First-principles data

Task: estimate the HSE12s result for FeCd2Ag (P4/mmm, #123) ((001) in-plane biaxial strain of +1%) (remark: doubtful).
Answer: energy relative to the unstrained cell 1.507 meV/atom and mean in-plane stress, positive in tension 0.928 GPa

Task: estimate the SCAN result for GaBiO4 (Cmmm, #65) (+2.25% [100]/[001] shear strain).
Answer: energy relative to the unstrained cell 1.157 meV/atom and shear stress 1.400 GPa

Task: estimate the vdW-DF3-opt1 result for silicon carbide (P4_2/mnm, #136) (uniaxial strain ε = -1% along [100]).
Answer: energy relative to the unstrained cell 1.104 meV/atom and uniaxial stress, positive in tension -3.058 GPa

Task: estimate the GGA-PBEsol result for niobia (C2/m, #12) (uniaxial strain ε = +1% along [001]).
Answer: energy relative to the unstrained cell 0.051 meV/atom and uniaxial stress, positive in tension 0.091 GPa

Task: estimate the rVV10 result for Hf4TiS6Se4 (P3m1, #156) (uniaxial strain ε = -0.5% along [1-100]).
Answer: energy relative to the unstrained cell 0.182 meV/atom and uniaxial stress, positive in tension -0.629 GPa

Task: estimate the PET-MAD-S 1.6 (machine-learned potential) result for molybdenum diphosphide (Cmc2_1, #36) ((100) in-plane biaxial strain of +1%).
Answer: energy relative to the unstrained cell 3.075 meV/atom and mean in-plane stress, positive in tension 3.179 GPa

Task: estimate the GGA-PBEsol result for Al2Ga2SbAs3 (Pmm2, #25) ((001) in-plane biaxial strain of +0.75%).
Answer: energy relative to the unstrained cell 0.852 meV/atom and mean in-plane stress, positive in tension 0.746 GPa

Q: What does r2SCAN-L give for Ga2SiS (I-42d) (+2% uniaxial strain along [100], other dimensions held)?
A: The energy relative to the unstrained cell is 2.145 meV/atom and the uniaxial stress, positive in tension is 1.933 GPa.

Q: What does PET-OMat-S+D3(BJ) (machine-learned potential) give for tetradymite-type Bi2Te2Se (+3% strain along [1-100], no Poisson relaxation)?
A: The energy relative to the unstrained cell is 6.343 meV/atom and the uniaxial stress, positive in tension is 2.102 GPa.

Task: estimate the GGA-PBEsol result for LaInTe2 (R3m, #160) (uniaxial strain ε = +1% along [11-20]).
Answer: energy relative to the unstrained cell 0.301 meV/atom and uniaxial stress, positive in tension 0.267 GPa

Task: estimate the DFT-LDA result for Cs2RbRhCl6 (Fm-3m) (+4.5% shear strain between [110] and [001]).
Answer: energy relative to the unstrained cell 0.776 meV/atom and shear stress 0.191 GPa

Q: What does r2SCAN+SOC give for ordered In1.5Al0.5Se3 (R3, #146) ((0001) in-plane biaxial strain of -0.75%)?
A: The energy relative to the unstrained cell is 1.192 meV/atom and the mean in-plane stress, positive in tension is -1.066 GPa.

Q: What does GFN1-xTB (tight binding) give for Ga3AlN4 (P3m1) (+2.4% biaxial strain in the (0001) plane, other dimensions held)?
A: The energy relative to the unstrained cell is 10.31 meV/atom and the mean in-plane stress, positive in tension is 5.046 GPa.

Task: estimate the SCAN+rVV10 result for InGa2N3 (I-4m2) (+3% uniaxial strain along [001]).
Answer: energy relative to the unstrained cell 5.031 meV/atom and uniaxial stress, positive in tension 4.658 GPa

Q: What does GGA-PBEsol give for Ga3PAs2 (P3m1, #156) (uniaxial strain ε = +1.5% along [0001])?
A: The energy relative to the unstrained cell is 1.913 meV/atom and the uniaxial stress, positive in tension is 2.079 GPa.

Task: estimate the r2SCAN meta-GGA result for In4Al2P3Sb3 (P3m1) (+1.6% uniaxial strain along [11-20]).
Answer: energy relative to the unstrained cell 1.539 meV/atom and uniaxial stress, positive in tension 1.179 GPa

Task: estimate the BEEF-vdW result for wurtzite gallium(III) nitride (+1.5% [0001]/[1-100] shear strain).
Answer: energy relative to the unstrained cell 0.739 meV/atom and shear stress 1.317 GPa

Task: estimate the GGA-PBEsol result for SnSi6C (Pm, #6) ((100) in-plane biaxial strain of -0.75%).
Answer: energy relative to the unstrained cell 1.476 meV/atom and mean in-plane stress, positive in tension -1.742 GPa

Task: estimate the Stillinger-Weber (force field) result for Cd2Hg3S3Se2 (Imm2, #44) (+2.4% (001) biaxial strain, out-of-plane dimension fixed).
Answer: energy relative to the unstrained cell 12.19 meV/atom and mean in-plane stress, positive in tension 2.974 GPa

Task: estimate the HSE06 hybrid DFT result for InGa3As3N (Pm, #6) (uniaxial strain ε = +2.4% along [001]).
Answer: energy relative to the unstrained cell 4.681 meV/atom and uniaxial stress, positive in tension 2.987 GPa

Task: estimate the r2SCAN meta-GGA result for Zn4S2SeTe (Pm, #6) (uniaxial strain ε = -0.8% along [100]).
Answer: energy relative to the unstrained cell 0.507 meV/atom and uniaxial stress, positive in tension -0.905 GPa

Q: What does PET-OMat-S (machine-learned potential) give for Ba2HfS2Se2 (I4/mmm, #139) ((001) in-plane biaxial strain of +1.2%)?
A: The energy relative to the unstrained cell is 3.187 meV/atom and the mean in-plane stress, positive in tension is 1.413 GPa.

Q: What does PET-OMAD-S (machine-learned potential) give for Rb3NaAuICl2 (Pm) (+0.75% shear strain between [100] and [010])?
A: The energy relative to the unstrained cell is 0.038 meV/atom and the shear stress is 0.046 GPa.

Task: estimate the GGA-PBEsol result for Cu2Ga2STe3 (C2) (+2% biaxial strain in the (001) plane).
Answer: energy relative to the unstrained cell 5.704 meV/atom and mean in-plane stress, positive in tension 1.841 GPa

Q: What does MS-B86bl give for strontium stannate (Imma, #74) (+2.25% [001]/[100] shear strain)?
A: The energy relative to the unstrained cell is 1.264 meV/atom and the shear stress is 1.279 GPa.

Q: What does MACE-MPA-0+D3(BJ) (machine-learned potential) give for Na2LaBiTeS3 (Pm, #6) (uniaxial strain ε = +1% along [001])?
A: The energy relative to the unstrained cell is 0.440 meV/atom and the uniaxial stress, positive in tension is 0.538 GPa.

Q: What does r2SCAN meta-GGA give for K2LiAlH6 (Fm-3m, #225) ((001) in-plane biaxial strain of +0.8%)?
A: The energy relative to the unstrained cell is 0.260 meV/atom and the mean in-plane stress, positive in tension is 0.437 GPa.

Q: What does PET-OMAD-S (machine-learned potential) give for Ag2CdSiS4 (Pmn2_1, #31) (+3.6% [010]/[100] shear strain)?
A: The energy relative to the unstrained cell is 1.274 meV/atom and the shear stress is 0.527 GPa.

Q: What does PBEsol+D3 give for AgCu2PS4 (Pmn2_1, #31) ((001) in-plane biaxial strain of -0.8%)?
A: The energy relative to the unstrained cell is 1.098 meV/atom and the mean in-plane stress, positive in tension is -1.238 GPa.

Q: What does optB88-vdW give for HfZrPtSe6 (P3m1, #156) (+1.12% [11-20]/[1-100] shear strain)?
A: The energy relative to the unstrained cell is 0.433 meV/atom and the shear stress is 0.510 GPa.

Q: What does GGA-PBEsol give for InGaSTe2 (Cc, #9) (-1.5% (001) biaxial strain, out-of-plane dimension fixed)?
A: The energy relative to the unstrained cell is 2.779 meV/atom and the mean in-plane stress, positive in tension is -1.043 GPa.

Task: estimate the r2SCAN meta-GGA result for Sc2ZnGeO6 (R3, #146) (+1.8% [11-20]/[1-100] shear strain).
Answer: energy relative to the unstrained cell 0.842 meV/atom and shear stress 1.389 GPa